We ran r2SCAN on Ag<sub>4</sub>WO<sub>5</sub> (P42<sub>1</sub>2, no. 90) and found that its average volume per atom is 15.0 Å^3/atom. When MoAu<sub>3</sub>P<sub>2</sub> (P2<sub>1</sub>/m, no. 11) is calculated with r2SCAN+rVV10, the average volume per atom is 17.3 Å^3/atom. We ran r2SCAN on CuAsF6 (R-3) and found that its average volume per atom is 12.9 Å^3/atom. When Ag<sub>4</sub>MnO<sub>3</sub>S (P1, no. 1) is calculated with r2SCAN+rVV10, the average volume per atom is 14.8 Å^3/atom. When Ta<sub>2</sub>MoC<sub>2</sub> (P4mm, no. 99) is calculated with r2SCAN, the average volume per atom is 12.2 Å^3/atom. When ZrAsP (P4/nmm) is calculated with r2SCAN+rVV10, the average volume per atom is 18.2 Å^3/atom. We ran r2SCAN+U on LiZn<sub>2</sub>CoMn<sub>2</sub>O<sub>8</sub> (P2<sub>1</sub>2<sub>1</sub>2<sub>1</sub>, no. 19) and found that its average volume per atom is 9.8 Å^3/atom. When Zn<sub>2</sub>OS (P2<sub>1</sub>, no. 4) is calculated with r2SCAN+rVV10, the average volume per atom is 15.4 Å^3/atom.